triclinic ZnGa2S2Te2 (P1) was studied in PET-MAD-S 1.6+D3(BJ) (machine-learned potential), where its shear modulus (Hill average) equals 25.92 GPa, its Young's modulus (Hill average) equals 64.72 GPa, its Poisson's ratio (Hill average) equals 0.248, its longitudinal speed of sound in a polycrystal equals 3.962 km/s, its transverse speed of sound in a polycrystal equals 2.292 km/s and its elastic Debye temperature equals 258.4 K.
Within DFT (r2SCAN), triclinic Cs2Bi2O5 (P1) (-2.25% [100] uniaxial strain) is found to have an energy relative to the unstrained cell of 2.775 meV/atom and a uniaxial stress, positive in tension of -1.690 GPa.
tetragonal Sr2Ca2Ru4SiGe3 (I4mm) (+2.4% biaxial strain parallel to (001)) was studied in hybrid DFT (HSE06), where its volume equals 22.3 Å³ per atom.
Within PET-OMat-S (machine-learned potential), In3AlAs2Bi2 (P3m1) is found to have a bulk modulus of 38 GPa.